First-principles data

We ran DFT-HSE06 on V$_{\mathrm{Ni}}^{0}$ (site 1 of 2) in Y$_{2}$Ni$_{2}$Te [P$\bar{6}$m2] (35-atom cell) and found that its electronic density of states near the Fermi level (within about 0.4 eV) is 0.586 states/eV per atom.
When Ta4ReWMn2 [Pmm2] is calculated with DFT-HSE06, the E$_{form}$ is 0.05 eV/atom.